With DFT (PBEsol), we obtain for Ag1 In2 Na1 Se4 in I-42m, no. 121 (remark: doubtful) a hole eff. mass (directional harmonic avg.) of 0.222 m₀.

With GLLB-SC, we obtain for C14H14N4O6 in P-1, no. 2 (under an applied pressure of 1.5 GPa) (remark: doubtful) a hole eff. mass (directional harmonic avg.) of 7.451 m₀.

With SCAN, we obtain for PbAg2C2O6 in P-3 (remark: doubtful) a hole eff. mass (directional harmonic avg.) of 4.248 m₀.

With TASK, we obtain for ordered Al2Te1.5Se1.5 in Cm, no. 8 a hole eff. mass (directional harmonic avg.) of 0.710 m₀.

With r2SCAN+D3(BJ), we obtain for F2 O6 P2 Zr1 in P-3m1, no. 164 (remark: doubtful) a hole eff. mass (directional harmonic avg.) of 2.202 m₀.

With r2SCAN+rVV10, we obtain for SnSi4O9 in C2 (remark: doubtful) a hole eff. mass (directional harmonic avg.) of 2.788 m₀.

With r2SCAN+rVV10, we obtain for C12F8N4S2 in C2/m a hole eff. mass (directional harmonic avg.) of 1.381 m₀.

Calculations on C10 F22 in P-1, no. 2 with rVV10 (remark: doubtful) yield a hole eff. mass (directional harmonic avg.) of 4.496 m₀.